Within DFT-r2SCAN, a substitutional P impurity paired with a substitutional C impurity (P(Ge)–C(Ge)) in α-germanium (at the measured lattice, charge -1, C3v symmetry, atom: the defect's P, with 3 Ge as neighbours) is found to have an ω_E (stiffest axis, all other atoms clamped) of 305 cm⁻¹, a second-highest vibrational wavenumber from the single-atom partial Hessian (all other atoms frozen) of 305 cm⁻¹ and a lowest vibrational wavenumber from the single-atom partial Hessian (all other atoms frozen) of 227 cm⁻¹.
Substitutional Si on the Al site paired with substitutional C on the As site (Si(Al)–C(As)) in zinc-blende aluminum arsenide (space group No. 216) (charge 0, C3v symmetry, atom: the defect's Si, with 1 C and 3 As as neighbours) was studied in DFT-r2SCAN (remark: further local modes may be missing), where its ω_E (stiffest axis, all other atoms clamped) equals 383 cm⁻¹, its second-highest vibrational wavenumber from the single-atom partial Hessian (all other atoms frozen) equals 324 cm⁻¹ and its lowest vibrational wavenumber from the single-atom partial Hessian (all other atoms frozen) equals 324 cm⁻¹.
Si on Al's site in wurtzite AlN (space group P63mc) (charge -1, Cs symmetry, atom: the defect's Si, with 3 N and 2 Al as neighbours) was studied in DFT-r2SCAN, where its ω_E (stiffest axis, all other atoms clamped) equals 536 cm⁻¹, its second-highest vibrational wavenumber from the single-atom partial Hessian (all other atoms frozen) equals 516 cm⁻¹ and its lowest vibrational wavenumber from the single-atom partial Hessian (all other atoms frozen) equals 375 cm⁻¹.
B on Si's site next to B on Si's site in 3C-SiC (space group F-43m) (3C polytype, charge -1, Cs symmetry, atom: the defect's B with the shorter distance to its nearest C, with 3 C as neighbours) was studied in DFT-r2SCAN, where its ω_E (stiffest axis, all other atoms clamped) equals 719 cm⁻¹, its second-highest vibrational wavenumber from the single-atom partial Hessian (all other atoms frozen) equals 716 cm⁻¹ and its lowest vibrational wavenumber from the single-atom partial Hessian (all other atoms frozen) equals 496 cm⁻¹.
F in an interstitial position paired with substitutional Al on the Si site (F(i)–Al(Si)) in alpha-quartz silica (space group No. 154) (charge -1, C1 symmetry, atom: the defect's Al, with 4 O as neighbours) was studied in PBEsol at r2SCAN's lattice, where its ω_E (stiffest axis, all other atoms clamped) equals 591 cm⁻¹.
H in an interstitial position paired with substitutional Sr on the La site (H(i)–Sr(La)) in rhombohedral perovskite lanthanum aluminate (charge 0, C1 symmetry, atom: the defect's H, with 1 O, 1 Sr and 1 La as neighbours) was studied in DFT-r2SCAN, where its ω_E (stiffest axis, all other atoms clamped) equals 3170 cm⁻¹, its second-highest vibrational wavenumber from the single-atom partial Hessian (all other atoms frozen) equals 1130 cm⁻¹ and its lowest vibrational wavenumber from the single-atom partial Hessian (all other atoms frozen) equals 994 cm⁻¹.
H in an interstitial position paired with substitutional N on the As site (H(i)–N(As)) in cubic gallium arsenide (charge 0, C3v symmetry, atom: the defect's H, with 1 N as neighbours) was studied in DFT-r2SCAN, where its ω_E (stiffest axis, all other atoms clamped) equals 2792 cm⁻¹, its second-highest vibrational wavenumber from the single-atom partial Hessian (all other atoms frozen) equals 946 cm⁻¹ and its lowest vibrational wavenumber from the single-atom partial Hessian (all other atoms frozen) equals 946 cm⁻¹.
Substitutional Na on the Mg site paired with substitutional B on the Mg site (Na(Mg)–B(Mg)) in magnesium oxide (space group No. 225) (charge -1, Cs symmetry, atom: the defect's Na, with 6 O and 1 B as neighbours) was studied in DFT-r2SCAN, where its ω_E (stiffest axis, all other atoms clamped) equals 391 cm⁻¹, its second-highest vibrational wavenumber from the single-atom partial Hessian (all other atoms frozen) equals 355 cm⁻¹ and its lowest vibrational wavenumber from the single-atom partial Hessian (all other atoms frozen) equals 319 cm⁻¹.
Si on Hf's site next to a vacancy of O in HfO2 (space group Pca21) (charge +1, at a 4-fold site of O, C1 symmetry, atom: the defect's Si, with 6 O as neighbours) was studied in RPBE at r2SCAN's lattice, where its ω_E (stiffest axis, all other atoms clamped) equals 498 cm⁻¹.
Within PBEsol at r2SCAN's lattice, a substitutional S impurity paired with a substitutional O impurity (S(C)–O(C)) in cubic diamond (carbon) (charge +1, Cs symmetry, atom: the defect's O, with 2 C as neighbours) is found to have an ω_E (stiffest axis, all other atoms clamped) of 924 cm⁻¹.
A substitutional S impurity paired with a substitutional As impurity (S(Si)–As(Si)) in diamond cubic silicon (space group No. 227) (charge +1, C3v symmetry, atom: the defect's S, with 3 Si as neighbours) was studied in RPBE at r2SCAN's lattice, where its Einstein frequency along the stiffest axis (all other atoms fixed, 64-site supercell, single k-point) equals 309 cm⁻¹.
Within DFT-r2SCAN, N on O's site next to Ta on Sn's site in rutile SnO2 (space group P42/mnm) (charge 0, Cs symmetry, atom: the defect's N, with 1 Ta and 2 Sn as neighbours) is found to have an ω_E (stiffest axis, all other atoms clamped) of 850 cm⁻¹, a second-highest vibrational wavenumber from the single-atom partial Hessian (all other atoms frozen) of 605 cm⁻¹ and a lowest vibrational wavenumber from the single-atom partial Hessian (all other atoms frozen) of 352 cm⁻¹.
Na on Cd's site next to interstitial H in zinc-blende CdTe (space group F-43m) (charge 0, C3v symmetry, atom: the defect's Na, with 6 Te, 3 Cd and 1 H as neighbours) was studied in DFT-r2SCAN, where its ω_E (stiffest axis, all other atoms clamped) equals 179 cm⁻¹, its second-highest vibrational wavenumber from the single-atom partial Hessian (all other atoms frozen) equals 179 cm⁻¹ and its lowest vibrational wavenumber from the single-atom partial Hessian (all other atoms frozen) equals 121 cm⁻¹.
Substitutional N on the O site paired with substitutional Al on the Ti site (N(O)–Al(Ti)) in anatase (titanium dioxide) (charge +1, C1 but nearly Cs symmetry, atom: the defect's N, with 1 O, 1 Al and 1 Ti as neighbours) was studied in DFT-r2SCAN, where its ω_E (stiffest axis, all other atoms clamped) equals 872 cm⁻¹, its second-highest vibrational wavenumber from the single-atom partial Hessian (all other atoms frozen) equals 698 cm⁻¹ and its lowest vibrational wavenumber from the single-atom partial Hessian (all other atoms frozen) equals 296 cm⁻¹.
Within HSE06 at r2SCAN's lattice, Li on Ga's site in β-Ga2O3 (space group C2/m) (charge +1, at a 4-fold site of Ga, Cs symmetry, atom: the defect's Li, with 4 O as neighbours) (remark: the ground state's spin is unsure) is found to have an ω_E (stiffest axis, all other atoms clamped) of 566 cm⁻¹.
Within DFT-r2SCAN, Al on Hf's site next to N on O's site in HfZrO4 (space group Pc) (polar orthorhombic phase, Hf and Zr in alternate (001) planes, charge +3, at a 3-fold site of O, C1 symmetry, atom: the defect's N, with 2 O and 1 Al as neighbours) is found to have an ω_E (stiffest axis, all other atoms clamped) of 946 cm⁻¹, a second-highest vibrational wavenumber from the single-atom partial Hessian (all other atoms frozen) of 763 cm⁻¹ and a lowest vibrational wavenumber from the single-atom partial Hessian (all other atoms frozen) of 414 cm⁻¹.
Within DFT-r2SCAN, substitutional O on the F site paired with substitutional O on the F site (O(F)–O(F)) in fluorite calcium fluoride (charge +2, Cs but nearly C2v symmetry, atom: the other of the defect's two O, with 1 O and 4 Ca as neighbours) is found to have an ω_E (stiffest axis, all other atoms clamped) of 1080 cm⁻¹, a second-highest vibrational wavenumber from the single-atom partial Hessian (all other atoms frozen) of 273 cm⁻¹ and a lowest vibrational wavenumber from the single-atom partial Hessian (all other atoms frozen) of 158 cm⁻¹.
Within DFT-r2SCAN, an O-site vacancy paired with substitutional N on the O site (V(O)–N(O)) in wurtzite zinc oxide (space group No. 186) (charge +2, Cs symmetry, atom: the defect's N, with 4 Zn as neighbours) is found to have an ω_E (stiffest axis, all other atoms clamped) of 631 cm⁻¹, a second-highest vibrational wavenumber from the single-atom partial Hessian (all other atoms frozen) of 472 cm⁻¹ and a lowest vibrational wavenumber from the single-atom partial Hessian (all other atoms frozen) of 423 cm⁻¹.
C on B's site next to a vacancy of B in BN (space group F-43m) (charge -1, Cs symmetry, atom: the defect's C, with 4 N as neighbours) was studied in HSE06 at r2SCAN's lattice, where its ω_E (stiffest axis, all other atoms clamped) equals 1051 cm⁻¹.
Within DFT-r2SCAN, Ti on In's site next to interstitial O in bixbyite In2O3 (space group Ia-3) (charge -1, C1 symmetry, atom: the defect's O, with 1 Ti, 2 In and 4 O as neighbours) is found to have an ω_E (stiffest axis, all other atoms clamped) of 696 cm⁻¹, a second-highest vibrational wavenumber from the single-atom partial Hessian (all other atoms frozen) of 521 cm⁻¹ and a lowest vibrational wavenumber from the single-atom partial Hessian (all other atoms frozen) of 258 cm⁻¹.
Within DFT-r2SCAN, As on N's site next to B on Ga's site in wurtzite GaN (space group P63mc) (charge +4, C1 symmetry, atom: the defect's B, with 2 N and 1 As as neighbours) (remark: further local modes may be missing) is found to have an ω_E (stiffest axis, all other atoms clamped) of 970 cm⁻¹, a second-highest vibrational wavenumber from the single-atom partial Hessian (all other atoms frozen) of 878 cm⁻¹ and a lowest vibrational wavenumber from the single-atom partial Hessian (all other atoms frozen) of 545 cm⁻¹.
Substitutional Zr on the Sc site paired with substitutional Al on the Sc site (Zr(Sc)–Al(Sc)) in cubic scandium oxide (charge 0, C1 symmetry, atom: the defect's Al, with 6 O as neighbours) was studied in HSE06 at r2SCAN's lattice, where its ω_E (stiffest axis, all other atoms clamped) equals 420 cm⁻¹.
Within DFT-r2SCAN, substitutional Si on the Al site paired with substitutional Si on the Al site (Si(Al)–Si(Al)) in theta-alumina (charge -2, Cs symmetry, atom: the defect's Si with the longer distance to its nearest O, with 3 O, 1 Si and 2 Al as neighbours) is found to have an ω_E (stiffest axis, all other atoms clamped) of 537 cm⁻¹, a second-highest vibrational wavenumber from the single-atom partial Hessian (all other atoms frozen) of 520 cm⁻¹ and a lowest vibrational wavenumber from the single-atom partial Hessian (all other atoms frozen) of 472 cm⁻¹.